crystal  symmetry  case  functional  calculated ε(lowest unoccupied) − ε(highest occupied) [eV]
Ge₈S₃Te₅  #6  neutral Hᵢ, 32-atom supercell  HSE  0.000